Computed values

## Rh2PdSb (I4/mmm), neutral palladium vacancy defect, pure-element reservoirs, 32-atom supercell
HSE results
remark: doubtful: it includes the strain energy of another functional's geometry
defect formation energy: 0.45 eV